{"compound": "pyrite-type silicon diphosphide", "method": "optB88-vdW//rev-vdW-DF2", "remark": "not checked against measurements", "heat of formation (from solid Si and black phosphorus) [eV/atom]": -0.1}
{"compound": "WC (tungsten carbide)", "space_group": "No. 187", "method": "r²SCAN", "heat of formation [eV/atom]": -0.2, "measured": "formation enthalpy = -40.47 kJ/mol (298.15 K)"}
{"compound": "orthorhombic platinum hexafluoride", "space_group": "No. 62", "method": "optB88-vdW//rev-vdW-DF2", "remark": "not checked against measurements; open d shells are described poorly without a U", "heat of formation [eV/atom]": -1.2}
{"compound": "MoP4 (molybdenum tetraphosphide)", "space_group": "No. 15", "method": "rev-vdW-DF2", "remark": "not checked against measurements", "heat of formation (from solid Mo and black phosphorus) [eV/atom]": -0.4}
{"compound": "wurtzite ZnO", "space_group": "P63mc", "method": "optB88-vdW//rev-vdW-DF2", "remark": "not checked against measurements; has imaginary modes", "heat of formation [eV/atom]": -1.6, "measured": "formation enthalpy = -348.28 kJ/mol (zincite, 298 K)"}
{"compound": "CoF3 (cobalt trifluoride)", "space_group": "No. 167", "method": "optB88-vdW//rev-vdW-DF2", "remark": "not checked against measurements; open d shells are described poorly without a U", "heat of formation [eV/atom]": -1.9, "measured": "CoF3 (rhombic): formation enthalpy = -811 kJ/mol"}
{"compound": "Ni3Si (trinickel silicide)", "space_group": "No. 221", "method": "r2SCAN+rVV10 on rescaled r2SCAN geometries", "heat of formation [eV/atom]": -0.5, "measured": "formation enthalpy = -149 kJ/mol (298 K)"}
{"compound": "γ-titanium monohydride", "space_group": "No. 131", "method": "optB88-vdW//rev-vdW-DF2", "remark": "not checked against measurements", "heat of formation [eV/atom]": -0.4}